full-Heusler LiRh2Si by HISS => lowest zone-centre optic mode frequency (negative when imaginary) 252.7 1/cm
Cu2HgGeS2Se2 (space group Fmm2) by DFT-PBEsol (remark: without LO-TO splitting) => highest optical phonon frequency at Γ 331 1/cm
Ba2TaNbO7 (space group Cm) by DFT-r2SCAN => V/N 20.4 Å³ per atom
indium germanate (space group C2/m), at p = 12 GPa by DFT-HSE06 => calculated energy band gap 4.33 eV [observed: In2Ge2O7 (C2/m) at ambient pressure: band gap = 4.43 eV]
Sr2AuP (space group R3m) by DFT-r2SCAN => lowest zone-centre optic mode frequency (negative when imaginary) 56.24 1/cm, isotropic average of the lattice thermal conductivity tensor at 300 K 1.185 W/(m K), phonon thermal conductivity κ_ph in the plane normal to c at 300 K 1.314 W/(m K), isotopically pure lattice thermal conductivity κ_pure at 300 K, averaged over x, y and z 1.186 W/(m K)
ZrMo2CN2 (space group Imm2) by DFT-PBEsol => lowest zone-centre optic mode frequency (negative when imaginary) -148.9 1/cm
AgVF6 (space group C2/m), uniaxial [010] strain of +2% by DFT-PBEsol (remark: doubtful) => static dielectric constant κ 8.0
ordered Pd3In1.5Ga0.5Mg (space group Cmmm) by DFT-r2SCAN => electronic DOS in a window of about ±0.4 eV centered on the Fermi energy 0.363 states/eV per atom